Calculated properties

Crystal, Space group, Case, Theory, Remark, Result, experimental value
monoclinic Pb₃S₂Se(010) surface, C2/c, film thickness 19.0 Å, hybrid DFT (HSE06), -, calculated band gap 0.66 eV, -
orthorhombic ScZrCu₁₀, Pmmm, -, r2SCAN+SOC, -, N(E) within ~0.4 eV of E_F 0.618 states/eV per atom, -
Fe₄Pt₂Pd₂Ni, -, "(100) film, thickness: approx. 11 Å, indexing: ordered cell, substitution: Co for outermost Pd", DFT (r2SCAN), -, calculated band gap 0.00 eV, -
monoclinic CaCrF₅, C2/m, "Fe replacing Cr (site 1 of 2), 1 in every 4 substituted", DFT (r2SCAN), -, substitution energy E_sub 1.95 eV, -
tetragonal TiTaV₂Ge₂, P4mm, "Zr replacing Ta, 1 in every 4 substituted", PET-OMat-S (machine-learned potential), -, substitution energy E_sub -0.74 eV, -
Sr2PdAg, Fm-3m, -, DFT (r2SCAN), -, formation enthalpy -0.40 eV per atom, -
rhombohedral In₂Ga₂Al₃P₇, R3m, "neutral In vacancy defect (site 1 of 2), cell size N_atoms = 42", DFT (r2SCAN), "doubtful: the moment doesn't fit the electron count, so bands are partly filled on this k-mesh", net spin magnetisation per cell 1.222 μ_B; maximum local spin moment 0.469 μ_B, -
monoclinic CsClF₂, C2/m, "neutral Cl vacancy defect, cell size N_atoms = 32", DFT (PBEsol), -, net spin magnetisation per cell 1 μ_B; maximum local spin moment 0.196 μ_B, -
tetragonal MgHgZn₂Te₄, I4̄, "B replacing Zn (site 1 of 2), 1 in every 8 substituted", DFT (r2SCAN), -, cell length a 6.395 angstrom; lattice constant c 12.07 angstrom; ⟨d⟩ from the doped site to its 4 NNs 2.320 angstrom; volumetric strain based on volume per atom -1.966 %, -
RhNi2Zn3, P4/mmm, "(101) surface, 8.3 Å film", hybrid DFT (HSE06), doubtful: it includes the strain energy of another functional's geometry, surface formation energy 2.05 J m-2, -
orthorhombic WMoRuNi, Pmmm, "neutral antisite W on the Ni sublattice, 32-atom supercell, referenced to the pure elements", r2SCAN+rVV10, -, formation enthalpy 1.78 eV, -
GaAlAsSb, Cm, "(010) surface, 13.3 Å film", MS1, doubtful: it includes the strain energy of another functional's geometry, surface formation energy 0.48 J m-2, -
SrTiO3, R-3, "(11-20) surface, 5.4 Å film", DFT (PBEsol), -, EA 2.39 eV, SrTiO3 (Pm-3m): electron affinity = 3.9 eV
trigonal Sn₅S₆Se₄, P3̄m1, "neutral S vacancy defect (site 2 of 3), 45-atom supercell, referenced to the pure elements", rVV10, -, formation enthalpy 1.23 eV, -
orthorhombic Ba₃LaSr₄Zn₂, Amm2, -, vdW-DF-cx, -, calculated band gap 0.00 eV, -
tetragonal Ba₃Mg₂Zn(110) surface, P4/mmm, film thickness 11.6 Å, DFT (LDA), doubtful, N(E) within ~0.2 eV of E_F 0.945 states/eV per atom, -
AlNbO4, C2/c, "(010) surface, 10.1 Å film", DFT (PBEsol), -, ionization potential 6.97 eV, -
tetragonal Cd₄HgSeTe₄, I4̄, -, GLLB-SC, -, harmonic average of the effective mass of holes over crystal directions 0.149 m_0, -
MgSc₃Pd₂, -, "(110) film, ca. 12 Å thick, outermost magnesium exchanged for zinc", DFT (PBEsol), -, average nearest-neighbor distance 2.752 angstrom; thickness t measured between outermost atomic centres 9.463 angstrom; nearest-neighbor distance between a substituted site and the rest of the film 2.790 angstrom, -
cubic La₄Ge₃, I4̄3d, "neutral Ge self-interstitial, 28-atom supercell, La-rich conditions", DFT (PBEsol), -, formation enthalpy 2.61 eV, -
monoclinic strontium tellurate (SrTeO₄), C2/c, "(001) face, film thickness 6.2 Å", hybrid DFT (HSE06), -, EA 4.46 eV, -
tetragonal Zr₂RhPt₃Si₄, P4̄m2, "neutral Si vacancy defect (site 3 of 3), 40-atom supercell, referenced to the pure elements", r2SCAN+SOC, doubtful: it includes the strain energy of another functional's geometry, formation enthalpy 3.46 eV, -
monoclinic Zr₃Ti₂O₅, C2/m, -, OFR2, doubtful: it includes the strain energy of another functional's geometry, formation enthalpy -2.60 eV per atom, -
tetragonal ScZr₉In₂, P4/mmm, -, DFT (r2SCAN), -, N(E) within ~0.4 eV of E_F 1.048 states/eV per atom, -